commensurately strained Al0.25Ga0.75N on (0001) GaN, N atom (bonded to 4 Ga at 1.98 to 2.13 Å and 1 Al at 2.21 Å; 4.9 Å from the defect's centre; 1.2 Å into the Al0.25Ga0.75N from the interface at the Ga face (0001) of GaN) at an N vacancy (charge +3; 6.1 Å into the Al0.25Ga0.75N from the interface at the Ga face (0001) of GaN) in a stack
functional: HSE06 ΔSCF
remark: atoms' shifts narrowly missed their lab check; one small model of the interface; the alloy is an ordered stand-in
change in the same atom's N 1s binding energy on introducing the defect: 1.22 eV

cubic BN (boron nitride) (F-43m), vacancy–Be complex (v_N–Be_B), charge +2, atom: N with 3 B at 1.52 to 1.57 Å and 1 Be at 1.58 Å, 1.6 Å from the defect
functional: r²SCAN ΔSCF
remark: such values missed their lab check
N 1s core-level shift relative to the perfect crystal: 0.33 eV
initial-state N 1s binding-energy shift with respect to the pristine crystal: 0.26 eV
screening contribution to the N 1s binding-energy shift with respect to the pristine crystal: 0.07 eV

bare Al(111) slab, N atom (bonded to O and N) of intact adsorbed N2O, coverage 0.91 × 10¹⁴ cm⁻²
functional: PBEsol ΔSCF on r²SCAN+rVV10 geometries
remark: not checked against measurements; at best metastable, as a reacted form is lower
core-level N 1s binding-energy shift (relative to N bonded to N and O in gaseous N2O, after adding the adsorbate-free surface's work function): -9.38 eV

p(2×2) asymmetric-dimer reconstruction of clean Ge(100), N atom (in C6H18N3Ti; bonded to 2 C and Ti; one of 2 alike) of the adsorbed product of the step Ti(NMe2)4 → Ti(NMe2)3* + NMe2*, coverage 0.78 × 10¹⁴ cm⁻²
functional: r²SCAN ΔSCF on r²SCAN+rVV10 geometries
remark: not checked against measurements; the product may have lower forms
shift in nitrogen 1s binding energy from that of nitrogen bonded to 2 C and Ti in gaseous tetrakis(dimethylamino)titanium: 0.32 eV
initial-state part of the N 1s shift (relative to N bonded to 2 C and Ti in gaseous Ti(NMe2)4): 2.07 eV
final-state (screening) part of the N 1s shift (relative to N bonded to 2 C and Ti in gaseous Ti(NMe2)4): -1.75 eV

amorphous HfO2 with 6.7 OH groups/nm², N atom (in C12H33HfN4; bonded to H, 2 C and Hf) of reacted Hf(NEtMe)4 (turned into C12H33HfN4 (with H from the slab, on O)), coverage 0.42 × 10¹⁴ cm⁻²
functional: PBEsol ΔSCF on r²SCAN+rVV10 geometries
remark: not checked against measurements; one small patch, and a learned potential made the glass; other products may be lower
ΔBE(N 1s) relative to N bonded to 2 C and 1 Hf in Hf(NEtMe)4(g): 1.08 eV

SiO2 on (1-100) GaN, N atom (bonded to 1 Si at 1.76 Å and 3 Ga at 1.93 to 2.00 Å; 2.0 Å from the defect's centre; 0.9 Å into the GaN from the interface) at a Ga dangling bond (backed by three N) (charge 0; spin moment 1 μB; 0.7 Å into the GaN from the interface) in a stack
functional: PBEsol ΔSCF on HSE06 geometries
remark: atoms' shifts narrowly missed their lab check; one small model of the interface; the mean of any spin-split line
ΔEB(N 1s) with respect to the mean EB inside the GaN without the defect: -0.06 eV

non-crystalline Al2O3 carrying 7.2 fluorine atoms per nm² of surface, N atom (bonded to 2 C and Si, and to Al of the surface; N-C 1.49 Å, N-Si 1.79 Å, N-surface Al 2.22 Å) of intact adsorbed SiMe2(NMe2)2, coverage 0.90 × 10¹⁴ cm⁻²
functional: PBEsol ΔSCF on r²SCAN+rVV10 geometries
remark: not checked against measurements; one small patch, and a learned potential made the glass; the surface is metastable, as it has a lower form
N 1s BE shift referenced to N attached to 2 C and one Si in BDMADMS vapor: 2.54 eV

bare Pt(111) slab, N atom (in C6H18HfN3; bonded to 2 C and Hf, and to Pt of the surface) of the adsorbed product of the step Hf(NMe2)4 → Hf(NMe2)3* + NMe2*, coverage 0.94 × 10¹⁴ cm⁻²
functional: RPBE ΔSCF on r²SCAN+rVV10 geometries
remark: not checked against measurements; the program warned about the relaxation's electronic state; the product may have lower forms
BE(N 1s) + Φ(adsorbate-free surface) − BE(N 1s, N bonded to 2 C and Hf in Hf(NMe2)4 gas): 0.99 eV

0.25 ML O(fcc)/Ir(111)-(2×2), N atom (in C2H7NSi; bonded to 2 C and Si, and to Ir of the surface) of reacted SiH3(NMe2) (split into C2H7NSi (on Ir and O), H (on Ir) and OH (with O from the slab, with no bond to the surface)), coverage 0.98 × 10¹⁴ cm⁻²
functional: PBEsol ΔSCF on r²SCAN+rVV10 geometries
remark: not checked against measurements; other products may be lower
core-level N 1s binding-energy shift (relative to N bonded to 2 C and Si in gaseous SiH3(NMe2), after adding the adsorbate-free surface's work function): 0.03 eV

(0001) surface of β-Si3N4 with NH2 and NH coverages of 6.0 and 6.0 nm⁻², N atom (in C8H21N3Ta; bonded to C and Ta) of the adsorbed product of the step N-Ta(NtBu)(NEt2)2* + NH3 → N-Ta(NtBu)(NH2)(NEt2)* + HNEt2 (earlier: Ta(NtBu)(NEt2)3 binds at N-H and loses NEt2 as HNEt2), coverage 0.67 × 10¹⁴ cm⁻²
functional: r²SCAN ΔSCF on r²SCAN+rVV10 geometries
remark: not checked against measurements; the product may have lower forms
core-level N 1s binding-energy shift (relative to N bonded to C and Ta in gaseous Ta(NtBu)(NEt2)3): -0.69 eV
initial-state part of the N 1s shift (relative to N bonded to C and Ta in gaseous Ta(NtBu)(NEt2)3): 0.01 eV
final-state (screening) part of the N 1s shift (relative to N bonded to C and Ta in gaseous Ta(NtBu)(NEt2)3): -0.70 eV

2H-aluminum nitride, vacancy–Ga complex (v_Al–Ga_Al), charge -3, atom: N with 2 Al at 1.78 Å and 1 Ga at 1.85 Å, 1.9 Å from the defect
functional: HSE06 ΔSCF on r²SCAN geometries
remark: such values missed their lab check
N 1s core-level shift relative to the perfect crystal: -2.89 eV

zinc-blende indium phosphide, N–Cd complex (N_P–Cd_In), charge -1, atom: N with 3 In at 2.20 to 2.21 Å and 1 Cd at 2.30 Å, part of the defect
functional: HSE06 ΔSCF on r²SCAN geometries
remark: such values missed their lab check; one k-point can split like atoms by about 0.3 eV
N 1s core-level shift with respect to N_P in the 0 charge state: -0.57 eV

clean GaN(10-10) surface, N atom (in H7NSi3; bonded to 3 Si) of reacted trisilylamine (split into H7NSi3 (on N) and 2 × H (on Ga)), coverage 1.01 × 10¹⁴ cm⁻²
functional: r²SCAN ΔSCF on r²SCAN+rVV10 geometries
remark: not checked against measurements; other products may be lower
XPS chemical shift of N 1s vs. N bonded to 3 Si in SiH3(NSi2H6)(g): -0.69 eV
initial-state component of the N 1s binding energy shift with respect to N coordinated by 3 Si atoms in gaseous SiH3(NSi2H6): 0.82 eV
final-state effect on the N 1s core-electron binding energy shift from N bonded to 3 Si in gaseous SiH3(NSi2H6): -1.51 eV

Al0.25Ga0.75N with Si3N4 films on its polar faces, N atom (bonded to 4 Si at 1.73 to 1.93 Å; 5.0 Å from the defect's centre; 5.5 Å into the amorphous Si3N4 from the interface at the metal face (0001) of Al0.25Ga0.75N) at an N vacancy (charge +3; 3.7 Å into the amorphous Si3N4 from the interface at the N face (000-1) of Al0.25Ga0.75N) in a stack
functional: r²SCAN ΔSCF on HSE06 geometries
remark: atoms' shifts narrowly missed their lab check; one small model of the interface; includes a wider rearrangement of the stack; atoms move off their sites; a bond of the stack has broken; includes this model's interface dipole
ΔEB(N 1s) with respect to the mean EB inside the Al0.25Ga0.75N without the defect: 2.94 eV

bare Pd(111) slab, N atom (bonded to 2 C and Si, and to Pd of the surface) of intact adsorbed SiMe3(NMe2), coverage 0.95 × 10¹⁴ cm⁻²
functional: RPBE ΔSCF on r²SCAN+rVV10 geometries
remark: not checked against measurements
core-level N 1s binding-energy shift (relative to N bonded to 2 C and Si in gaseous SiMe3(NMe2), after adding the adsorbate-free surface's work function): 0.16 eV

bare Co(0001) slab, N atom (in C2H6N; bonded to 2 C, and to 2 Co of the surface) of the adsorbed product of the step Ti(NMe2)4 → Ti(NMe2)3* + NMe2*, coverage 1.19 × 10¹⁴ cm⁻²
functional: r²SCAN ΔSCF on r²SCAN+rVV10 geometries
remark: not checked against measurements; the product may have lower forms
N 1s BE shift vs. N bonded to 2 C and Ti in Ti(NMe2)4(g) (adsorbate-free surface WF added): 0.15 eV
initial-state part of the N 1s shift (relative to N bonded to 2 C and Ti in gaseous Ti(NMe2)4, after adding the adsorbate-free surface's work function): 2.49 eV
final-state (screening) part of the N 1s shift (relative to N bonded to 2 C and Ti in gaseous Ti(NMe2)4, after adding the adsorbate-free surface's work function): -2.34 eV

Al0.25Ga0.75N with SiO2 films on its polar faces, N atom (bonded to 1 Al at 1.93 Å, 1 Si at 1.97 Å and 3 Ga at 1.97 to 2.31 Å; bonded to the added Si; 3.6 Å into the Al0.25Ga0.75N from the interface at the metal face (0001) of Al0.25Ga0.75N) at a Ga dangling bond (backed by three N) with Si in place of the Ga (charge +2; 1.6 Å into the Al0.25Ga0.75N from the interface at the metal face (0001) of Al0.25Ga0.75N) in a stack
functional: HSE06 ΔSCF
remark: atoms' shifts narrowly missed their lab check; one small model of the interface
change in the same atom's N 1s binding energy on introducing the defect: 1.57 eV

bare Cu(111) slab, N atom (bonded to 2 C and Hf, and to Cu of the surface; one of 2 alike) of intact adsorbed Hf(NEtMe)4, coverage 0.67 × 10¹⁴ cm⁻²
functional: PBEsol ΔSCF on r²SCAN+rVV10 geometries
remark: not checked against measurements
core-level N 1s binding-energy shift (relative to N bonded to 2 C and Hf in gaseous Hf(NEtMe)4, after adding the adsorbate-free surface's work function): 0.23 eV

α-cristobalite SiO2(101) with 4.9 single silanols per nm², N atom (in C7H14HfN3; bonded to H, N and Hf; accepting an H bond from O, donating an H bond to O) of the adsorbed product of the step O-Hf(C5H5)(NMe2)2* + N2H4 → O-Hf(C5H5)(NMe2)(NHNH2)* + HNMe2 (earlier: HfCp(NMe2)3 binds at O-H and loses NMe2 as HNMe2), coverage 0.61 per nm²
functional: PBEsol ΔSCF on r²SCAN+rVV10 geometries
remark: not checked against measurements; the product may have lower forms
N 1s core-level shift (CLS) from the line of N with bonds to 2 H and to N in gas-phase N2H4: -1.34 eV

bare Rh(111) slab, N atom (in NH; bonded to H, and to 3 Rh of the surface) of the adsorbed product of the step NH2* → NH* + H* (earlier: NH2 is adsorbed alone), coverage 1.01 × 10¹⁴ cm⁻²
functional: r²SCAN ΔSCF on r²SCAN+rVV10 geometries
remark: not checked against measurements; the product may have lower forms
XPS chemical shift of N 1s vs. N bonded to 3 H in NH3(g) (adsorbate-free surface work function added): -2.81 eV
N 1s binding-energy shift excluding final-state relaxation, with the pre-adsorption surface work function added (reference: N bonded to 3 H in gas-phase NH3): 2.79 eV
final-state (FS) term of the N 1s CLS (ref. N bound to 3 H in NH3 gas, adsorbate-free surface WF added): -5.60 eV

(0001) surface of ruthenium with every fcc hollow occupied by one hydrogen atom, N atom (bonded to 2 H and C, and to Ru of the surface) of intact adsorbed MeNH2, coverage 0.99 × 10¹⁴ cm⁻²
functional: RPBE ΔSCF on r²SCAN+rVV10 geometries
remark: not checked against measurements
core-level N 1s binding-energy shift (relative to N bonded to 2 H and C in gaseous MeNH2, after adding the adsorbate-free surface's work function): -0.60 eV

bare m-ZrO2(-111) surface, N atom (bonded to 2 C and Sn, and to Zr of the surface; one of 2 alike) of intact adsorbed Sn(NMe2)4, coverage 0.75 × 10¹⁴ cm⁻²
functional: PBEsol ΔSCF on r²SCAN+rVV10 geometries
remark: not checked against measurements
ΔEB(N 1s) vs. gas-phase Sn[N(CH3)2]4 (N bonded to 2 C and Sn): -0.39 eV

amorphous Al2O3 layer between (001)-oriented TiN electrodes with an additional 5.2 oxygen atoms per square nanometre, N atom (bonded to 5 Ti at 2.04 to 2.20 Å; 2.3 Å from the defect's centre; in the electrode's outer plane) at Si on Al's site (2.2 Å into the amorphous Al2O3 from the electrode's outer plane) in a stack
functional: r²SCAN ΔSCF
remark: atoms' shifts narrowly missed their lab check; one small model of the interface; the stack has a lower, rebuilt form
change in the same atom's N 1s binding energy on introducing the defect: 0.05 eV

p(2×1)-O/W(110) (0.5 ML, threefold hollow), N atom (in C6H18HfN3; bonded to 2 C and Hf, and to W of the surface) of the adsorbed product of the step Hf(NMe2)4 → Hf(NMe2)3* + NMe2*, coverage 0.88 × 10¹⁴ cm⁻²
functional: RPBE ΔSCF on r²SCAN+rVV10 geometries
remark: not checked against measurements; the product may have lower forms
BE(N 1s) + Φ(adsorbate-free surface) − BE(N 1s, N bonded to 2 C and Hf in Hf(NMe2)4 gas): 0.35 eV

bare GaAs(110), N atom (bonded to 2 C and Ta, and to Ga of the surface) of intact adsorbed Ta(NMe2)5, coverage 0.74 per nm²
functional: HSE06 ΔSCF on r²SCAN+rVV10 geometries
remark: not checked against measurements
shift of the N 1s binding energy relative to N bonded to 2 C and Ta in gaseous Ta(NMe2)5, mean over 5 alike atoms: 0.25 eV

bare Mo(110) slab, N atom (in C3H11AlN; bonded to 3 C and Al) of reacted AlH3(NMe3) (split into C3H11AlN (on Mo) and H (on Mo)), coverage 0.89 × 10¹⁴ cm⁻²
functional: PBEsol ΔSCF on r²SCAN+rVV10 geometries
remark: not checked against measurements; other products may be lower; the hole is probably overscreened in this small cell
core-level N 1s binding-energy shift (relative to N bonded to 3 C and Al in gaseous AlH3(NMe3), after adding the adsorbate-free surface's work function): 0.17 eV

amorphous InGaZnO4 with 6.9 OH groups/nm², N atom (bonded to 2 C and Zr; accepting an H bond from O) of intact adsorbed ZrCp(NMe2)3, coverage 0.86 × 10¹⁴ cm⁻²
functional: HSE06 ΔSCF on r²SCAN+rVV10 geometries
remark: not checked against measurements; one small patch, and a learned potential made the glass; the surface is metastable, as it has a lower form; at best metastable, as a reacted form is lower
N 1s chemical shift relative to N bonded to 2 C and Zr in gaseous cyclopentadienyltris(dimethylamido)zirconium, averaged over 3 such atoms: -0.17 eV

clean, dimerized Si0.5Ge0.5(100) with p(2x2) dimer buckling, N atom (bonded to 2 H and C, and to Si of the surface) of intact adsorbed aniline, coverage 0.82 × 10¹⁴ cm⁻²
functional: HSE06 ΔSCF on r²SCAN+rVV10 geometries
remark: not checked against measurements; one random arrangement of the alloy
shift in nitrogen 1s binding energy from that of nitrogen bonded to 2 H and C in gaseous aniline: 1.10 eV